| formula | system | functional | remark | E$_{vac}$ at the face with positive polarisation charge referenced to E$_{vac}$ at the face with negative polarisation charge [eV] | shift in bulk-based ionization potential from the bare-slab value (averaged over both surfaces) [eV] |
|---|---|---|---|---|---|
| unsupported (111) nanosheet comprising 2 cationic layers of orthorhombic Pca21-HfO$_{2}$ | polar axis [001], F-substituted surfaces, 4 O per 45 Å² on each face exchanged for 2 F apiece | HSE06 on r²SCAN+rVV10 geometries | not checked against measurements; it may have no barrier to the lower form; only metastable | -0.45 | 2.88 |